Calculated properties

formula; space group; functional; result
monoclinic BrI5PbTh; Cc; r²SCAN; "mean I–neighbor distance (2 nearest neighbors) 3.156 Å; mean Br–neighbor distance (2 nearest neighbors) 2.995 Å"
monoclinic Br2Cl3IPt2; Cc; r²SCAN; "mean I–neighbor distance (2 nearest neighbors) 2.773 Å; mean Cl–neighbor distance (2 nearest neighbors) 2.533 Å"